| Crystal | Case | Theory | Remark | Quadrupole coupling C_Q of ¹⁷O [MHz] |
|---|---|---|---|---|
| a-InGaZnO<sub>4</sub> at a low density of 4.75 g/cm³ | O atom (bonded to 1 In, 1 Ga and 1 Zn at 1.83 to 2.09 Å) (the lower in coupling of 2 such), no defects, quench #7 | HSE06 on r2SCAN geometries | such values missed their lab check; a learned potential made the glass | 4.32 |